Simulation summary

With r2SCAN shifted to the HSE06 gap with spin–orbit coupling, we obtain for RaSrPo2 (R-3m) a refractive index at long wavelengths of 2.60, an electronic permittivity of 6.74, a refractive index at 589 nm of 3.08, a birefringence at long wavelengths of 0.017, a birefringence at 589 nm of 0.039 and an onset of direct absorption at 1 per μm of 1.61 eV.

With r2SCAN with spin–orbit coupling, we obtain for LiBiHgF6 (P-31c) a valence spin splitting of 0.00 meV, a valence spin splitting coefficient α of 0.00 eV Å, a conduction spin splitting of 0.00 meV and a conduction spin splitting coefficient α of 0.00 eV Å.

With r2SCAN meta-GGA, we obtain for PtCuZn3Sn2 (P6_3/mmc) an electrons per atom (filled shells, Sn 5s) of 1.6, a band centre from the Fermi level (filled shells, Sn 5s) of -7.85 eV, an electrons per atom (filled shells, Sn 5p) of 3.0 and a band centre from the Fermi level (filled shells, Sn 5p) of -3.81 eV.

Calculations on La2YO3 (P-3m1) with r2SCAN meta-GGA yield a states at the Fermi level of 0.48 per eV per atom.

Calculations on La2GaAl (P21/m) with r2SCAN meta-GGA yield a states at the Fermi level per eV per atom of its element (La 5d) of 0.80, a states at the Fermi level per eV per atom of its element (La 4f) of 0.058, a states at the Fermi level per eV per atom of its element (Ga 4s) of 0.014, a states at the Fermi level per eV per atom of its element (Ga 4p) of 0.39 and a states at the Fermi level per eV per atom of its element (Al 3p) of 0.38.

Calculations on P (elemental phosphorus) (Amm2) with r2SCAN+rVV10 yield an elastic constant (C11) of 205 GPa, an elastic constant (C12) of 8.8 GPa, an elastic constant (C13) of 6.9 GPa, an elastic constant (C22) of 26.2 GPa, an elastic constant (C23) of 10.2 GPa and an elastic constant (C33) of 22.1 GPa.

Calculations on Ba4CuAg3 (Pmm2) with r2SCAN meta-GGA yield an electrons per atom (filled shells, Ba 5p) of 6.0, a band centre from the Fermi level (filled shells, Ba 5p) of -14.46 eV, an electrons per atom (filled shells, Cu 3d) of 9.9, a band centre from the Fermi level (filled shells, Cu 3d) of -2.67 eV, an electrons per atom (filled shells, Ag 4d) of 9.9 and a band centre from the Fermi level (filled shells, Ag 4d) of -5.01 eV.

Calculations on MgCl2·2H2O (C2/m) with r2SCAN+rVV10 yield a bulk over shear modulus of 2.09, a longitudinal sound speed of 4.78 km/s, a transverse sound speed of 2.59 km/s, a mean sound speed of 2.89 km/s, a Debye temperature of 374 K and a minimum lattice thermal conductivity of 1.0 W/(m K).